| compound | system | theory | remark | result |
|---|---|---|---|---|
| O vacancy with added S near the amorphous SiO₂/amorphous InGaZnO₄ interface (model 2) | 1.3 Å into the amorphous InGaZnO4 from interface 2 | HISS | one site in one model; includes a wider rearrangement of the stack; its depth differs with its charge; the same calculation in HSE06 missed its lab check | +2/0 trap level above the valence band edge of amorphous InGaZnO₄ 2.40 eV |
| Ga vacancy close to the interface between an amorphous Al₂O₃ layer and the amorphous InGaZnO₄ beneath it | 0.4 Å into the amorphous InGaZnO4 from interface 1 | TASK | one site in one model; a metastable level in HSE06; the glass itself may hold the carrier; the same calculation in HSE06 missed its lab check | -2/-3 trap level above the valence band edge of amorphous InGaZnO₄ 0.40 eV |